Within r2SCAN+rVV10, the reaction [C2H3O2]* + Mo(MeCp)(CO)2(NO) → [C2H3O2]Mo(MeCp)(CO)(NO)* + CO (Mo(MeCp)(CO)2(NO) = dicarbonyl(methylcyclopentadienyl)(nitrosyl)molybdenum) at a full inhibitor layer of acetic acid (bound by AcOH + OH* → C2H3O2* + H2O; 5.4 per nm²) on amorphous Al2O3 with 7.2 OH per 100 Å² of surface (slab cell with a surface area of 1.11 nm²) (remark: not checked against measurements; from a constrained structure, not a true saddle; one patch of a glass that a learned potential made; the reference layer relaxed to a lower form; the slab has a lower form) is found to have a transition-state energy referenced to the reactants at infinite separation of 0.95 eV and an activation barrier from the adsorbed state of 1.65 eV. Ta(CH3CH(CH2)CH3)(CH3)3Cl* → Ta(CH3C(CH2)CH3)(CH3)3Cl* + H* on the Al-terminated Al3Ta(110) surface was studied in harmonic transition-state theory on rev-vdW-DF2 (remark: this method missed its lab check on barriers; further bonds break past the saddle), where its log10(k1/s⁻¹), forward step, T = 200 °C equals 3.5, its log10(k1/s⁻¹), forward step, T = 300 °C equals 5.2, its log10(k1/s⁻¹), forward step, T = 400 °C equals 6.4 and its 300 °C reverse rate constant per site at unit coverages, log10(k/s⁻¹) equals 10.1. Ti(HBr)(NH) adsorbed on N/Ti-terminated TiN(100) was studied in RPBE//rev-vdW-DF2 (remark: the same calculation in rev-vdW-DF2 missed its lab check), where its ΔEf [Ti(s), HBr(g), NH3(g), H2(g) reference] equals 0.85 eV. Within r2SCAN, an O atom (bonded to 2 In and 1 Ga; 3.81 Å from the defect) at an O vacancy holding one H (charge +1; as H on metal; the missing O was bonded to 1 In, 1 Ga and 1 Zn; nearest metals In at 2.1 Å, Zn at 2.4 Å, Ga at 3.3 Å, In at 3.5 Å and Zn at 3.7 Å) in low-density non-crystalline InGaZnO4 (mass density 5.24 g/cm³) (remark: such values missed their lab check; a learned potential made the glass; includes a lasting rearrangement of the glass) is found to have a ¹⁷O quadrupolar coupling constant C_Q of 4.45 MHz and an electric field gradient asymmetry parameter of 0.87. Within r2SCAN + Boltzmann transport with a constant mean free path, Ba3Ge5 (Cmcm, no. 63) (structure optimized with r2SCAN, axes chosen so that c > a > b) (remark: this method missed its lab check; a component's sign depends on the scattering that is assumed; the bands' parts of the mean Hall coefficient nearly cancel, so unequal scattering could change even its sign) is found to have a 295 K ordinary Hall coeff. (low field, B along a, − for electrons, + for holes) of 4.05 ×10⁻¹⁰ m³/C, an ordinary low-field Hall coefficient RH for B ∥ b at 295 K (negative for electrons) of 4.78 ×10⁻¹⁰ m³/C, an initial slope dρ_H/dB of the ordinary Hall resistivity at 295 K for B ∥ c (negative if electron-like) of -2.11 ×10⁻¹⁰ m³/C and a 295 K ordinary Hall coeff. (low field, avg. over directions, − for electrons, + for holes) of 2.24 ×10⁻¹⁰ m³/C. Nitrogen at an interstitial site in alpha-quartz SiO2 (spin magnetic moments of 1 and 0 μB in charge states -2 and -3, respectively, metastable in charge state -3) was studied in r2SCAN (remark: one charge is never the lowest (negative U); an unsure charge correction; such energies were too low in their lab check), where its vertical electron photoionization energy of the defect in charge state -3 equals 2.79 eV and its vertical emission energy for radiative capture of a hole by the defect in charge state -3 equals 3.82 eV. the Rh2Si-terminated MnP-type RhSi(101) / 7 atomic planes of Ta-terminated rock-salt TaN(111) / Rh2Si-terminated MnP-type RhSi(101) junction (layers named in order from the bottom, domain matching 4:12:4 in surface cells, strain within 3.1%, close-packed rows offset in azimuth by 11° then 11° relative to the preceding layer, two leads crystallographically aligned) was studied in RPBE (remark: the same calculation in r2SCAN missed its lab check; an idealized interface; a layer is distorted or partly rebuilt), where its interfacial work of adhesion, TaN to upper RhSi equals 3.87 J/m2. CuP2 (P2_1/c, no. 14) was studied in optB88-vdW//rev-vdW-DF2 (remark: not checked against measurements), where its E_f (from solid Cu and black phosphorus) equals -0.1 eV per atom. AlH3(NEtMe2) adsorbed on bare Cu(111) (coverage 1.14 per nm², reacted: split into AlC4H13N (on Cu) and H (on Cu), 1 Al-H bond opened) was studied in r2SCAN+rVV10 (remark: this method missed its lab check; other products may be lower), where its E_ads for reactive adsorption from the gas phase (negative if exothermic) equals -2.15 eV. Within harmonic transition-state theory on RPBE//rev-vdW-DF2, the reaction MoH2Cp2* → MoH2(Cp)* + (Cp)* on Mo(110) precovered with 4.6 H per nm² (lateral cell area: 1.75 nm²) (remark: may be too fast, as any rise to the separated fragments isn't counted) is found to have a log10(k1/s⁻¹), forward step, T = 200 °C of 11.0, a log10(k1/s⁻¹), forward step, T = 300 °C of 11.4, a log10(k1/s⁻¹), forward step, T = 400 °C of 11.6 and a base-10 logarithm of the reaction probability per incident gas molecule at 300 °C, if not blocked by the layer of 0.0. Within r2SCAN, O at the coincidence interface of Ru(0001) with N-terminated WC-type TaN(0001) (one solute atom per 1.01 nm², matched at 16:13 surface cells, rotated by 13.9°, TaN strained by 2.2% and 2.2%) (remark: this method missed its lab check; an idealized interface, with no sites tried inside the TaN; the fracture surfaces are metastable) is found to have a Rice-Wang strengthening energy per solute atom (positive = strengthening, negative = embrittling), solute remaining on the Ru surface of -2.15 eV and a change in the Griffith work of interfacial separation due to the solute (solute on the Ru fracture surface) of -0.34 J/m2. a pair of neutral Ar and Cd atoms in vacuum (positive sign corresponds to δ+ on Cd, lowest electronic state obtained) was studied in scalar-relativistic r2SCAN, where its electric dipole moment at an internuclear distance of 1.3 Å equals -3.64 D, its electric dipole moment at an internuclear distance of 1.4 Å equals -4.09 D, its electric dipole moment at an internuclear distance of 1.5 Å equals -4.36 D, its electric dipole moment at an internuclear distance of 1.6 Å equals -4.46 D, its electric dipole moment at an internuclear distance of 1.8 Å equals -4.29 D and its electric dipole moment at an internuclear distance of 2 Å equals -3.79 D. A complex of an oxygen monovacancy and a fluorine atom occupying an oxygen lattice site in ordered Hf0.5Zr0.5O2 (Pc, no. 7) (polar orthorhombic phase, Hf and Zr in alternate (001) planes, charge 0, spin 1/2, on the O site with 2 Hf and 1 Zr at a mean 2.11 Å and the O site with 2 Hf and 2 Zr at a mean 2.19 Å, about C1 symmetry, nucleus: O with 2 Hf at 2.03 to 2.17 Å and 1 Zr at 2.09 Å, 3.58 Å from the atom with the most spin) was studied in r2SCAN on HSE06 geometries (remark: in a test radical the isotropic part was over 25% off the all-electron value), where its isotropic ¹⁷O HFCC equals -19.0 MHz and its oxygen-17 anisotropic hyperfine constant b, defined by A∥ = a + 2b equals -3.71 MHz. Within LDA, wz-AlN with a cation-site Lu concentration of 16.7% ((0001) layer under equibiaxial strain of +1%, one Al40Lu8N48 special quasi-random cell, domain-wall-free polarity inversion through the h-BN-like layered structure) (remark: the same calculation in r2SCAN+rVV10 missed its lab check; real films switch at far lower fields) is found to have an intrinsic coercive field from the maximum slope of the switching path, forward of 26.4 MV/cm and an Ec,int from the path's maximum slope, backward direction of 26.4 MV/cm. A Ga atom (bonded to 4 O at 1.79 to 1.87 Å) (the higher in coupling of 2 such) in amorphous indium gallium zinc oxide with an atomic ratio of In:Ga:Zn = 2:1:2 (no defects, quench #4) was studied in r2SCAN (remark: such values missed their lab check; a learned potential made the glass), where its C_Q (e²qQ/h) of ⁷¹Ga equals -13.3 MHz and its electric field gradient asymmetry parameter equals 0.40. Within CCSD(T)//PBE0-D3(BJ), the gas-phase reaction SiH3I → SiH2 + HI (remark: not checked against measurements; the saddle lies below the separated products) is found to have a one-step enthalpy of the transition state relative to the reactants at 298 K of 282.1 kJ/mol.